DFT results

| Compound | Case | Theory | Remark | Intensity-weighted average harmonic wavenumber [cm^-1] |
|---|---|---|---|---|
| 2×1-reconstructed (100) face of silicon with one hydrogen atom chemisorbed on every dimer atom | band of the bend of CH bonded to two C and Hf (the 6th highest in wavenumber of 6 such; 3 modes per cell) at the reacting site after the step Si-H* + HfCp(NMe2)3 → Si-Hf(C5H5)(NMe2)2* + HNMe2, 1.2 nm² per periodic cell | DFT (PBEsol) | the product may have lower forms | 784 |
| α-cristobalite SiO2(101) with 4.9 single silanols per nm² | band of the bend of CH bonded to two C and Hf (the 5th highest in wavenumber of 5 such; 3 modes per cell) at the reacting site before the step O-Hf(C5H5)(NMe2)2* → O-HfH(C5H5)(NMe2)* + MeN=CH2 (earlier: HfCp(NMe2)3 binds at O-H and loses NMe2 as HNMe2), 1.6 nm² cell | rev-vdW-DF2 | such values missed their lab check in r2SCAN+rVV10 | 792 |